Simulation summary

MS-B86bl predicts that the (0001) Au$_{3}$SnBi$_{3}$ surface (R$\bar{3}$) (11.3 Å thick) (remark: doubtful: it includes the strain energy of another functional's geometry) has a surface energy of 0.25 J/m².

r2SCAN gives the (010) PtNiCu$_{6}$ surface (C2/m) (5.5 Å thick) a surface energy of 1.91 J/m².

PBEsol predicts that the (100) Rh$_{2}$Si surface (Pnma) (8.0 Å thick) has a surface energy of 2.53 J/m².

HSE06 gives the (110) IrPtNi$_{3}$Al$_{5}$ surface (P4mm) (8.2 Å thick) (remark: doubtful: it includes the strain energy of another functional's geometry) a surface energy of 1.69 J/m².

rev-vdW-DF2 predicts that the (110) CsCl-type LuCd surface (10.2 Å thick) (remark: doubtful: it includes the strain energy of another functional's geometry) has a surface energy of 1.22 J/m².

r2SCAN gives the (101) CaZn surface (Pm$\bar{3}$m) (10.2 Å thick) a surface energy of 0.71 J/m².

HSE12 predicts that the (100) Fe$_{3}$Al$_{2}$B$_{2}$ surface (Cmmm) (5.8 Å thick) (remark: doubtful: it includes the strain energy of another functional's geometry) has a surface energy of 2.12 J/m².

r2SCAN+D3(BJ) predicts that the (11$\bar{2}$0) BaCdOS surface (P6$_{3}$mc) (10.4 Å thick) (remark: doubtful: it includes the strain energy of another functional's geometry) has a surface energy of 0.70 J/m².

PBEsol predicts that the (110) surface of MgPtPdAl (F-43m) (17.4 Å film) has a surface energy of 1.30 J/m².

r2SCAN predicts that the (100) YB surface (Cmcm) (3.5 Å thick) has a surface energy of 1.62 J/m².

BLYP gives the (001) Ag$_{3}$Te$_{2}$ surface (P$\bar{4}$2$_{1}$m) (15.4 Å thick) (remark: doubtful: it includes the strain energy of another functional's geometry) a surface energy of 0.11 J/m².

PET-OMat-S (machine-learned potential) predicts that the (110) Au$_{2}$GaSb surface (I$\bar{4}$2d) (11.2 Å thick) (remark: doubtful: the cells may differ in a second way, such as a distortion that only some of them made, so their differences needn't come from the stated change) has a surface energy of 0.29 J/m².

r2SCAN+SOC predicts that the (001) surface of BaCuSi (P213) (13.1 Å film) (remark: doubtful: it includes the strain energy of another functional's geometry) has a surface energy of 0.77 J/m².

HSE06 gives the (010) Ca$_{2}$NiCuSn$_{4}$ surface (Amm2) (8.7 Å thick) (remark: doubtful: it includes the strain energy of another functional's geometry) a surface energy of 0.73 J/m².

LDA gives the (11$\bar{2}$0) Ti$_{4}$InC$_{2}$P surface (P$\bar{6}$m2) (6.2 Å thick) (remark: doubtful: it includes the strain energy of another functional's geometry) a surface energy of 2.54 J/m².

r2SCAN+rVV10 gives the (10$\bar{1}$1) AlP$_{3}$ surface (R$\bar{3}$m) (10.2 Å thick) a surface energy of 0.71 J/m².

PET-MAD-S 1.6 (machine-learned potential) predicts that the (100) Ta$_{5}$Au surface (Cmmm) (6.9 Å thick) has a surface energy of 2.84 J/m².

r2SCAN+SOC gives the (100) surface of LaZn4 (Cmcm) (9.4 Å film) (remark: doubtful: it includes the strain energy of another functional's geometry) a surface energy of 1.12 J/m².

HSE06 gives the (110) TiNbCN surface (I4$_{1}$md) (7.7 Å thick) (remark: doubtful: it includes the strain energy of another functional's geometry) a surface energy of 3.18 J/m².

SevenNet-0 (machine-learned potential) predicts that the (101) Nb$_{4}$VGa$_{3}$ surface (I4/mcm) (8.9 Å thick) has a surface energy of 2.05 J/m².

SevenNet-l3i5 (machine-learned potential) predicts that the (0001) surface of Ag8Cu (P-31m) (20.8 Å film) has a surface energy of 0.66 J/m².

PBEsol gives the (100) V$_{7}$Pt surface (I4/mmm) (6.3 Å thick) a surface energy of 2.95 J/m².

r2SCAN predicts that the (111) cubic TiAl$_{3}$ surface (9.1 Å thick) has a surface energy of 1.11 J/m².

r2SCAN gives the (10-11) surface of ZrFe6Ge6 (P6/mmm) (11.3 Å film) (remark: not the ground state; doubtful) a surface energy of 1.41 J/m².

PET-OMat-S (machine-learned potential) predicts that the (100) surface of Ta6VFe (I4/mmm) (11.2 Å film) has a surface energy of 2.28 J/m².

r2SCAN gives the (11$\bar{2}$0) RbBrF$_{6}$ surface (R$\bar{3}$m) (7.8 Å thick) a surface energy of 0.09 J/m².

HSE06 gives the (10$\bar{1}$0) BaPt$_{2}$In surface (P6$_{3}$/mmc) (8.0 Å thick) (remark: doubtful: it includes the strain energy of another functional's geometry) a surface energy of 1.13 J/m².

r2SCAN+SOC gives the (010) CaPtGa$_{2}$ surface (Cmcm) (15.1 Å thick) a surface energy of 0.91 J/m².

HSE06 predicts that the (110) surface of Ti4AlSb (C2/m) (6.8 Å film) (remark: doubtful: it includes the strain energy of another functional's geometry) has a surface energy of 2.03 J/m².

HISS gives the (010) Sc$_{3}$RhCo$_{2}$Ge$_{3}$ surface (Amm2) (16.6 Å thick) (remark: doubtful: it includes the strain energy of another functional's geometry) a surface energy of 2.26 J/m².

PBEsol gives the (110) MgNbCo$_{2}$ surface (P4/mmm) (6.4 Å thick) a surface energy of 1.93 J/m².

mBEEF predicts that the (110) AgCu$_{2}$ surface (I4/mmm) (3.8 Å thick) (remark: doubtful: it includes the strain energy of another functional's geometry) has a surface energy of 1.08 J/m².